Calculated properties

## Mo<sub>3</sub>Rh<sub>5</sub> in Amm2, W replacing Mo (site 3 of 3), substituted fraction x = 1/12
r2SCAN meta-GGA results
substitution energy: 0.0 eV

## NbRhCoGa in F-43m, Sn replacing Ga, substituted fraction x = 1/8
r2SCAN meta-GGA results
a-axis length: 6.129 Å
mean dopant–neighbour distance over the 8 closest atoms: 2.702 Å
relative change in volume per atom: 1.432 %

## PtNi<sub>4</sub>Cu<sub>4</sub> in I4/mmm, (100)-oriented surface, 11.4 Å slab
r2SCAN meta-GGA results
remark: doubtful: a missing or small moment may come from starting with too little spin, or none
electronic density of states near the Fermi level (within about 0.2 eV): 1.242 states/eV per atom

## Sr<sub>2</sub>AgCu<sub>3</sub>Sb<sub>4</sub> in C222
BEEF-vdW results
electronic density of states near the Fermi level (within about 0.4 eV): 0.309 states/eV per atom

## WO<sub>3</sub> in P-42<sub>1</sub>m, Mg replacing W, substituted fraction x = 1/8
r2SCAN meta-GGA results
a-axis length: 7.606 Å
c-axis length: 3.917 Å
mean dopant–neighbour distance over the 6 closest atoms: 2.001 Å
relative change in volume per atom: 1.535 %

## HfFe<sub>5</sub> in F-43m
r2SCAN meta-GGA results
C<sub>44</sub>: 103.3 GPa
maximum site-projected spin moment: 3.037 Bohr magnetons
Poisson's ratio from the Hill-averaged bulk and shear moduli: 0.262
v<sub>L</sub> (polycrystal): 5.540 km s⁻¹
polycrystalline shear wave velocity: 3.146 km s⁻¹
θ<sub>D</sub>^el: 439.2 K

## Sn5Ge7 in P3, Al substituting for Sn (next to 1 Ge and 3 Sn), 1 in 15
DFT (PBEsol) results
substitution energy: 0.2 eV

## PrFeSi in P4/nmm, (100)-oriented surface, 4.0 Å slab
DFT (PBEsol) results
remark: doubtful
mean NN distance: 2.159 Å
film thickness measured between the outermost atomic centers: 2.122 Å
shortest interatomic distance d<sub>min</sub>: 2.107 Å

## tetragonal SrHfO<sub>3</sub>, Cd replacing Sr, substituted fraction x = 1/8
SG4 results
remark: doubtful: the cell's symmetry or starting geometry may have kept it from a lower structure
substitution energy: 4.8 eV

## CaP4 in P21/c
HSE06 hybrid DFT results
theoretical widest band gap in the vicinity of the Fermi level: 1.123 eV
theoretical electronic gap between occupied and empty levels: 1.123 eV

## AlB2-type ScB<sub>2</sub>, Sn replacing Sc, substituted fraction x = 1/8
DFT (PBEsol) results
substitution energy: 4.4 eV

## HfZrNi4 in F-43m, neutral Hf-on-Zr antisite, 24-atom cell
TM results
electronic density of states near the Fermi level (within about 0.4 eV): 0.858 states/eV per atom